First-principles data

The reaction Mo(MeCp)(CO)2(NO) → Mo(MeCp)(CO)(NO)* + CO* (Mo(MeCp)(CO)2(NO) = dicarbonyl(methylcyclopentadienyl)(nitrosyl)molybdenum) at a full inhibitor layer of acetic acid (bound by AcOH → C2H3O2* + ½ H2; 7.4 per nm²) on bare (110) face of tungsten (surface cell area 1.48 nm², p = 10 Pa) was studied in transition-state theory on r²SCAN+rVV10 (remark: not checked against measurements; the inhibitors move aside, over an unknown barrier; with estimated vibrations), where its log10 of the prefactor of the reaction from the adsorbed state in s⁻¹ (250 °C) equals 8.9 and its log10 of the rate constant of the reaction from the adsorbed state in s⁻¹ (250 °C) equals -11.0. Within transition-state theory on r²SCAN+rVV10, the reaction Ru(dmbd)(CO)3 → Ru(dmbd)(CO)3* (between the inhibitors; Ru(dmbd)(CO)3 = tricarbonyl(2,3-dimethylbutadiene)ruthenium) at a full inhibitor layer of aniline (bound by aniline → C6H6N* + ½ H2; 1.9 per nm²) on bare (0001) face of ruthenium (surface cell area 1.57 nm², p = 10 Pa) (remark: not checked against measurements; from a constrained structure, not a true saddle; the top may be a constrained point on the way into the layer; with estimated vibrations) is found to have a log10 of the prefactor of the reaction from the adsorbed state in s⁻¹ (250 °C) of 12.1 and a log10 of the rate constant of the reaction from the adsorbed state in s⁻¹ (250 °C) of 8.4. Within transition-state theory on r²SCAN+rVV10, the reaction O-H* + Ru(dmpd)2 → O-Ru(dmpd)* + Hdmpd (Ru(dmpd)2 = bis(2,4-dimethylpentadienyl)ruthenium) at a full inhibitor layer of acetic acid (bound by AcOH + OH* → C2H3O2* + H2O; 3.4 per nm²), less one molecule per cell, on amorphous SiO2 with 4.1×10¹⁴ OH/cm² (surface cell area 1.45 nm², p = 10 Pa) (remark: not checked against measurements; a lower path may exist; a spectator ligand has slipped on or left its metal; an unconfirmed saddle; one patch of a glass that a learned potential made; the slab has a lower form; with estimated vibrations) is found to have a log10 of the prefactor of the reaction from the adsorbed state in s⁻¹ (250 °C) of 13.5 and a log10 of the rate constant of the reaction from the adsorbed state in s⁻¹ (250 °C) of -6.6.